## Ca₂HfSnN₄ (311̄) in P2/m, top layer N (out of Ca₂HfSnN₄), then Ca₂HfSnN₃ (out of Ca₂HfSnN₄) and Ca₂HfSnN₄, from the bulk band edges
DFT-r2SCAN results
conduction band minimum below the vacuum level: 2.4 eV

## Sr₂GdSbO₆ (010) in P2₁/c, top layer O, then O and SrO
DFT-r2SCAN results
computed E_g(surface): 2.82 eV

## BaNiF₆ in R3̄m
DFT-r2SCAN results
E above hull: 0.0 meV atom⁻¹
cohesive energy: 4.27 eV per atom
theoretical density: 4.78 g cm⁻³

## Sc₂Co₃Ir (011̄2) in R3̄m, top layer a half-occupied layer of Co, then Sc
DFT-r2SCAN results
outward relaxation of surface Co atoms relative to the slab center: -0.18 Å